Computed values

We ran PBE0 on ScGaN2 (P4/mmm) (remark: doubtful: it includes the strain energy of another functional's geometry) and found that its ΔH_mix relative to ScN (Fm-3m) and GaN (Fm-3m) is 95.84 meV/atom.
We ran DFT (LDA) on Sc3GaN4 (Pm-3m) (remark: doubtful: it includes the strain energy of another functional's geometry) and found that its ΔH_mix relative to ScN (Fm-3m) and GaN (Fm-3m) is 65.41 meV/atom.
When ScGa3N4 (Pm-3m) is calculated with DFT-PBE, the ΔH_mix relative to ScN (Fm-3m) and GaN (Fm-3m) is 72.00 meV/atom.